First-principles data

Formula & Symmetry & Case & Functional & Remark & Result \\
\hline
gas-phase reaction Ti(iBu)(NMe2)3 → Ti(NMe2)3 + iBu & - & - & PBE0-D3(BJ) & - & Ti-C distance to the leaving ligand in the reactant 2.118 Å; total Wiberg-Mayer bond order to the leaving ligand 0.76; relaxed force constant of the bond that breaks 168 N/m; Bader charge on the leaving ligand in the reactant -0.54 e; electronic dissociation energy to unrelaxed fragments 317 kJ/mol \\
N–O bond cleavage in adsorbed NO, leaving N* and O*, on NiAl(110) with mixed Al/Ni termination & - & - & RPBE//rev-vdW-DF2 & - & activation barrier from the adsorbed reactant 0.35 eV \\
PdLa & Cmcm, orthorhombic & - & DFT-PBEsol & not checked against measurements & electron-phonon coupling constant λ 0.405; transport electron-phonon coupling constant λ_tr (along a) 0.406; transport electron-phonon coupling constant λ_tr (along b) 0.393; transport electron-phonon coupling constant λ_tr (along c) 0.393; logarithmic average phonon energy ω_log 8.28 meV \\
gaseous Mg(O2CH)2 & - & name: bis(formato)magnesium & ωB97M-V//ωB97X-D3(BJ) & not checked against measurements; the ion is at best metastable & adiabatic electron affinity -0.07 eV; anion vertical detachment energy 0.82 eV \\